At the r2SCAN+rVV10 level, Cr2IrSe5 (Cm, No. 8) shows a volume of 19.6 Å^3/atom.

According to r2SCAN, Sr2Be3Sc2SiO10 (R3m, No. 160) has a crystal density of 4.05 g/cc, a formation energy with respect to competing phases of 129 meV/atom and a cohesive energy of 6.32 eV atom⁻¹.